DFT results

compound; space group; system; method; remark; result
gas-phase reaction GaCl(NH2)2 → Ga(NH2)2 + Cl; -; -; a collision-limit estimate on ωB97M(2)//PBE0-D3(BJ); not checked against measurements; "upper bound on log10(k∞/s⁻¹) at 200 °C -32.5; upper bound on log10(k∞/s⁻¹) at 300 °C -23.9; upper bound on log10(k∞/s⁻¹) at 400 °C -17.9"
gaseous TeO2F2⁺; -; doublet, cation of: difluorodioxotellurium; ωB97X-D3(BJ); -; "Hirshfeld partial charge on tellurium 1.22 e; lowest net atomic charge on O from Hirshfeld population analysis -0.17 e; most positive oxygen Hirshfeld atomic charge 0.05 e; Hirshfeld atomic charge of each F -0.05 e; integrated spin density on the Te atom (Hirshfeld partitioning) 0.04; lowest Hirshfeld spin population among the oxygen atoms 0.01"
gas-phase reaction CoBr3 → CoBr2 + Br; -; -; a collision-limit estimate on CCSD(T)//PBE0-D3(BJ); "not checked against measurements; a large T1 diagnostic"; "upper bound on log10(k∞/s⁻¹) at 200 °C 0.3; upper bound on log10(k∞/s⁻¹) at 300 °C 3.0; upper bound on log10(k∞/s⁻¹) at 400 °C 4.9"
Σ3 (110) twist grain boundary in L12 Al3Sc; -; -; RPBE; not checked against measurements; grain boundary energy 0.893 J/m^2
amorphous Si3N4 with surface densities of 4.3 NH2 and 4.3 NH per nm²; -; reaction NH2* + OctSH → C8H17S* + NH3 (OctSH = 1-octanethiol), surface cell area 2.33 nm², p = 10 Pa; transition-state theory on optB88-vdW//r2SCAN+rVV10; "r2SCAN+rVV10 missed its lab check on sticking probabilities; its edge-sharing tetrahedra may be unusually reactive; one patch of a glass that a learned potential made; the slab has a lower form"; "Arrhenius Ea of the reaction from the adsorbed state at 250 °C 1.14 eV; log10[k(250 °C)/s⁻¹] for the adsorbed precursor state reacting 0.8; log kb (base 10, backward reaction, s⁻¹) at 250 °C 1.1; log10 of the reaction probability at 250 °C -7.5"
tetragonal (P42/nmc) ZrO2 with La on 6.25% of the cation sites and Ta on 6.25% of the cation sites; -; clamped to the polar phase's (001) plane at +2% biaxial strain, in its own lowest orientation, one quasi-random Zr28La2Ta2O64 cell; r2SCAN+rVV10; "not checked against measurements; the tetragonal cell is distorted, and is tetragonal only on average"; "shortest axis of the pseudocubic unit cell 5.073 Å; pseudocubic lattice parameter bpc, with apc ≤ bpc ≤ cpc 5.199 Å; length of the longest pseudocubic cell edge 5.396 Å"
wurtzite-structure GaN with 20.8% of its cation sites occupied by Sc; -; zero external stress, single Ga38Sc10N48 SQS cell, lowest-lying free (unconstrained) switching path found, 48-f.u. cell; HSE06 on r2SCAN+rVV10 geometries; -; computed energy gap (at the transition state) 3.28 eV
missing oxygen atom in a low-density amorphous InGaZnO4 network of 5.53 g/cm³; -; structure 3, 168 atoms per cell; DD-PBE0 + transition-state theory with r2SCAN prefactors; "a learned potential made the glass; not checked against measurements; corrected for the glass's own relaxation"; "log₁₀(D / cm² s⁻¹) in charge state +2 at 100 °C -18.6; log₁₀(D / cm² s⁻¹) in charge state +2 at 200 °C -15.1; log₁₀(D / cm² s⁻¹) in charge state +2 at 300 °C -12.8; log₁₀(D / cm² s⁻¹) in charge state +2 at 400 °C -11.2"
PO* + * → O* + P* on Si-terminated NiSi2(111), with * a surface site; -; -; rev-vdW-DF2; this method missed its lab check; activation energy (Ea) relative to the adsorbed reactant state 0.79 eV
polar orthorhombic (space group No. 29) HfO2 co-substituted with La (6.25% of cation sites) and Ce (3.12% of cation sites) plus compensating O-site vacancies (1.56% of O sites); -; fully relaxed, one Hf29La2CeO63 special quasirandom structure (SQS), single-domain, x_1 along the long axis and x_3 along P, with P referenced to fluorite; LDA; not checked against measurements; "elastic stiffness constant C11 382 GPa; elastic stiffness constant C22 377 GPa; elastic stiffness constant C33 381 GPa; elastic stiffness constant C23 137 GPa; elastic stiffness constant C13 133 GPa; elastic stiffness constant C12 155 GPa"
H interstitial defect in the vicinity of the nitrided SiO2/4H-SiC{0001} polar-face interface; -; 4.9 Å into the 4H-SiC from interface 1, the Si face, (0001), of 4H-SiC against nitrided SiO2, bonded to 1 C + 1 Si at charge +1, bonded to 2 Si at charge -1; r²SCAN; "one site in one model; its depth differs with its charge; the same calculation in HSE06 missed its lab check"; E(+1/-1) − EV in terms of the 4H-SiC valence band edge 1.55 eV
gaseous HfCl2(OtBu)⁺; -; cation of: (tert-butoxo)dichlorohafnium; ωB97M-V//ωB97X-D3(BJ); -; multiplicity of the electronic ground state 1
W(NtBu)2(NMe2)2 adsorbed on hydroxylated bixbyite Y2O3(111), with 3.1 bridging OH per nm²; -; undissociated, 0.52 molecules/nm²; r2SCAN+rVV10; a bond of the surface opens; "energy cost of deforming the surface to its adsorbed geometry 0.98 eV; adsorbate deformation energy 1.92 eV; interaction energy of adsorbate and substrate frozen in their adsorbed geometries -5.03 eV; E_ads,nl (nonlocal dispersion part of the adsorption energy) -1.07 eV"
isolated neutral Cl–Pt atom pair; -; in the lowest electronic state located; scalar-relativistic r2SCAN; -; "HOMO energy at 0.3 Å -4.21 eV; HOMO energy at 0.35 Å -3.66 eV; HOMO energy at 0.4 Å -3.11 eV; HOMO energy at 0.45 Å -2.73 eV; HOMO energy at 0.5 Å -2.51 eV; HOMO energy at 0.6 Å -2.40 eV"
gaseous In(dmp); -; name: (3-dimethylaminopropyl)indium; PBE0-D3(BJ)//ωB97X-D3(BJ); not checked against measurements; "vertical ionization potential 6.37 eV; adiabatic ionization potential 6.19 eV"
gas-phase reaction In(OSiMe3)3 → In(OSiMe3)2 + OSiMe3; -; -; ωB97M-V//PBE0-D3(BJ); not checked against measurements; "bond dissociation enthalpy at 298 K 369.8 kJ/mol; ΔrG (298 K, 1 bar) 308 kJ/mol; ΔrG (500 K, 1 bar) 263 kJ/mol; ΔrG (700 K, 1 bar) 218 kJ/mol"
a-SiBCN containing 8 at.% H (Si28B24N54C8H10 cell); -; reaction B-C + H2 → B-H + H-C of one molecule with one B-C bond, at one 1.64 Å bond picked for a low transition state, with the attacked B bonded to 1 N and 2 C, and the leaving C to 2 B and 2 Si at angles of 91°, 117° and 121° to the bond, at the transition state; r2SCAN+rVV10; "the glass is a bond-switching model; other bonds change too"; "imaginary frequency (rest of the glass fixed) 933 cm^-1; d(B–C) between the attacked and leaving atoms 1.95 Å; interatomic distance from the attacked B center to the attacking H of the reacting molecule 1.31 Å; distance between the attacking H of the molecule and the transferred H 0.99 Å; distance between the leaving C and the transferred H 1.64 Å"
gaseous MnOCl2⁻; -; quintet, anion of: dichlorooxomanganese; ωB97X-D3(BJ); -; "harmonic vibrational wavenumber (mode 1 of 6, in increasing order) 90 cm^-1; harmonic vibrational wavenumber (mode 2 of 6, in increasing order) 94 cm^-1; harmonic vibrational wavenumber (mode 3 of 6, in increasing order) 145 cm^-1; harmonic vibrational wavenumber (mode 4 of 6, in increasing order) 294 cm^-1; harmonic vibrational wavenumber (mode 5 of 6, in increasing order) 347 cm^-1; harmonic vibrational wavenumber (mode 6 of 6, in increasing order) 514 cm^-1"
transition state of the gas-phase protolysis CoCp(CO)2 + HCOOH → Co(HCOO)(CO)2 + CpH; -; triplet PES; ωB97X-D3(BJ); -; "absolute value of the imaginary frequency 1344 cm^-1; q_Hirshfeld (first reactant fragment) 0.17 e; summed atomic spin populations Σρ_spin of the reactant 1 fragment 1.95"
mixed OH- and H-terminated Ge(100)-(2×1), one of each on every dimer, OH all on one side of the dimer row; -; reaction O-H* + GaMe3 → O-GaMe2* + CH4 (first ligand exchange), surface cell area 1.28 nm²; rev-vdW-DF2//r2SCAN+rVV10; not checked against measurements; "binding energy before reaction (negative if bound) -0.89 eV; overall reaction energy, from separated reactants to separated products -1.29 eV; best-site reaction energy including product desorption, from separated reactants to separated products (best of the sites found) -1.51 eV; ΔE_rxn from the separated reactants to the adsorbed products, prior to desorption -1.45 eV; desorption energy of the gaseous product 0.16 eV"
reaction Ru(C6H6)(chd)* → Ru(cyclo[CH2CHCHCHCHCH])(C6H6)* + H* on Ru(0001); -; chd: 1,3-cyclohexadiene; harmonic transition-state theory on RPBE//rev-vdW-DF2; the reactant is unbound in this method, so this means little; "lg(k_fwd/s⁻¹) at 200 °C 3.8; lg(k_fwd/s⁻¹) at 300 °C 5.3; lg(k_fwd/s⁻¹) at 400 °C 6.4"
missing oxygen atom in the amorphous In2O3 network; -; N = 180 atoms, sample 3, EF − E_CBM = 0, with respect to ½O2; HSE06; "a learned potential made the glass; not checked against measurements"; E_f + Em (lowest formation energy, long-range migration barrier), q = +2 2.37 eV
diamond cubic Si; Fd-3m, #227; B–vacancy defect pair (B_{Si}–V_{Si}), in the most stable geometry along its diffusion pathway; HSE06; "a rival form or path lies close; the same calculation in r2SCAN missed its lab check"; V_rel (q = 0) -22.7 Å³
the aqueous equilibrium [Ca(HO2)(H2O)6]⁺ ⇌ [Ca(HO2)(OH)(H2O)5] + H⁺; -; ligand, in any protonation state: peroxide; LC-ωPBE-D3(BJ)/SMD//B3LYP-D4 with no outer waters and a literature proton hydration energy; "the same calculation in ωB97M-V/SMD missed its lab check; the method's mean absolute error on like measurements is 4.1 log units"; ionisation constant pKa at 25 °C 18.4
O atom at an interstitial site inside a suspended 2H-WSe2 monolayer; -; -; r2SCAN+rVV10+SOC; such values missed their lab check; "charge-state transition level (-1/0) referenced to the VBM 1.74 eV; charge-state transition level (-1/0) under the CBM -0.33 eV; vacuum-aligned ε(0/-1) -3.34 eV"
α-cristobalite SiO2(101) surface with 2.4 OSi(CH3)3 and 2.4 OH groups per nm²; -; "C atom (in C7H6O; bonded to H, O and C, and to C of the surface) of reacted benzaldehyde (turned into C8H9O (with CH3 from the slab, on Si)), adsorbed at a surface density of 0.61 × 10¹⁴ per cm²"; HSE06 ΔSCF on r2SCAN+rVV10 geometries; "not checked against measurements; one of several forms of this termination; other products may be lower"; core-level C 1s binding-energy shift (relative to C bonded to H, O and C in gaseous benzaldehyde) -1.84 eV
MoO((CH3)3CN)* → Mo((CH3)3CN)* + O* on Mo(110); -; -; rev-vdW-DF2; "the saddle has no imaginary mode on a rigid slab; the barrier may be too low, as DFT didn't follow the whole path; an earlier saddle may be higher"; "TS Mo···O distance (bond cleavage) 3.02 Å; net Bader charge of the adsorbate at the transition state -1.66 e; ΔE_ZPE‡ for the forward reaction -0.02 eV"
amorphous Ta2O5 with 4.7 OH per nm²; -; "reaction MoCl5 → MoCl4* + Cl* at a full inhibitor layer of acetic acid (bound by AcOH + OH* → C2H3O2* + H2O; 3.9 per nm²), less one molecule per cell,, 1.27 nm² cell, gas at 10 Pa"; transition-state theory on r2SCAN+rVV10; "not checked against measurements; in the adsorbed product the ligand only bridges to the surface; one patch of a glass that a learned potential made; the product can fall back, so it assumes a further step that takes 1 s; the slab has a lower form; with estimated vibrations"; "log10 of the net rate per site in s⁻¹ at 250 °C, for this reaction in the absence of competing ones -7.0; log10 of the net rate per site in s⁻¹ at 400 °C, for this reaction in the absence of competing ones -5.8; log10 of the net rate per site in s⁻¹ at 550 °C, for this reaction in the absence of competing ones -7.0"
a-HfO2 with 6.7 F/nm²; -; reaction F* + BuSH → SBu* + HF (BuSH = butanethiol), surface cell area 1.19 nm², p = 10 Pa; transition-state theory on r2SCAN+rVV10; "this method missed its lab check on sticking probabilities; includes a rearrangement of the surface; one patch of a glass that a learned potential made; the slab has a lower form"; "Arrhenius Ea of the reaction from the adsorbed state at 250 °C 1.41 eV; log10 A (s⁻¹), reaction from the adsorbed state, 250 °C 12.7; log10[k(250 °C)/s⁻¹] for the adsorbed precursor state reacting -0.9"
gas-phase ion-pair formation e⁻ + PMe2(NHMe) → PMe(NHMe)⁺ + CH3⁻ + e⁻; -; -; PBE0-D3(BJ)//ωB97X-D3(BJ); not checked against measurements; thermodynamic threshold energy at 0 K 9.42 eV
Au_2 cluster adsorbed on Al(111); -; putative global minimum, unreacted with the surface; r2SCAN+rVV10; this method missed its lab check; "energy gain per atom on clustering of isolated adatoms (positive if clustering is favorable) 0.10 eV; E_(N−1) + E1 − EN (adsorbed clusters and isolated adatom) 0.19 eV; E/atom above the bulk metal 0.02 eV; per-atom atomisation energy of the adsorbed cluster into gas-phase atoms, leaving the clean slab 3.79 eV"
m-ZrO2; -; Si atom occupying a Zr lattice site, charge -1, spin 1/2, about C1 symmetry, nucleus: O with 1 Si at 1.69 Å and 2 Zr at 2.15 to 2.16 Å, 1.69 Å from the atom with the most spin; HSE06; -; "¹⁷O A-tensor eigenvalue of smallest magnitude -22.6 MHz; ¹⁷O HFC principal value Aii (second largest in magnitude) -23.3 MHz; ¹⁷O principal hyperfine coupling constant (largest in magnitude) -47.1 MHz; A_iso^core(¹⁷O) 5.88 MHz"